crystal; space group; case; functional; remark; result; measured
triclinic InPS3Se; P1, no. 1; -1.5% strain applied along the [001] axis; HISS; -; theoretical energy band gap 3.6 eV; -
tetragonal Li3UO4; I4/mmm, no. 139; +3% strain applied along the [100] axis; PBEsol+U; -; "largest local magnetic moment (spin contribution) 0.809 Bohr magnetons; energy relative to the unstrained structure 5.465 meV atom⁻¹; uniaxial stress (tension positive) 5.366 GPa"; -
orthorhombic AgAuSn8; C222, no. 21; biaxially strained by -1% in the (100) plane; r2SCAN+SOC; doubtful; energy relative to the unstrained structure 1.552 meV atom⁻¹; -
tetragonal AuNi2Si; I4/mcm, no. 140; -; MACE-MPA-0 (machine-learned potential); -; "single-crystal elastic constant C44 47.77 GPa; Γ-point frequency of the computational cell's topmost phonon branch 327.7 cm^-1; Poisson's ratio νH in the Hill approximation 0.346; isotropic aggregate VP 4.385 km s⁻¹; transverse sound velocity vt of the polycrystalline aggregate 2.128 km s⁻¹; Debye temperature ΘD from the average sound velocity 303.3 K"; -
tetragonal Y2LaCu; P4mm, no. 99; -; HSE06 hybrid DFT; -; frequency of the lowest Γ-point optical mode (negative values denote imaginary frequencies) 68.57 cm^-1; -
triclinic ScAsS2; P1, no. 1; -; r2SCAN meta-GGA; doubtful; electron effective mass m* 0.84 m₀; -
rhombohedral WMoSi3C5; R3m, no. 160; -; r2SCAN meta-GGA; -; theoretical energy band gap 0.0 eV; -
2H-Ge; -; -; DFT (PBEsol); -; frequency of the lowest Γ-point optical mode (negative values denote imaginary frequencies) 50.28 cm^-1; -
ZnO; F-43m; -0.8% uniaxial strain along [110]; HSE06 hybrid DFT; -; "theoretical lowest direct bandgap 2.366 eV; energy relative to the unstrained structure 0.308 meV atom⁻¹; uniaxial stress (tension positive) -1.031 GPa"; unstrained ZnO (zinc blende, F-43m): band gap 3.27 eV
hexagonal FrLuO2; P6_3/mmc, no. 194; -; DFT-LDA; -; electron effective mass m* 0.37 m₀; -
orthorhombic PdNi3Si4; Amm2, no. 38; -; SevenNet-0 (machine-learned potential); -; heat of formation -0.5 eV atom⁻¹; -
monoclinic AuAsS; Cm, no. 8; -; rVV10; -; theoretical energy band gap 0.0 eV; -
orthorhombic W2AgRh; Pmm2, no. 25; in the unit cell of W2IrRh; HSE12; -; theoretical energy band gap 0.0 eV; -
orthorhombic Cd2ThS4; Cmmm, no. 65; -; HSE06 hybrid DFT; -; theoretical energy band gap 1.1 eV; -
Ga4PBi2Sb; R3m; -; r2SCAN meta-GGA; -; "ρ_calc 6.267 g/cm3; average nearest-neighbor distance ⟨dNN⟩ 2.578 Å; a 4.297 Å; c lattice constant 42.23 Å; average of the 4 shortest interatomic distances from the Bi site 2.696 Å"; -
orthorhombic Sc4Zn3CuSn4; Imm2, no. 44; -; PET-OMAD-S (machine-learned potential); without LO-TO splitting; highest phonon wavenumber at q = 0 (without LO–TO splitting) 246 cm^-1; -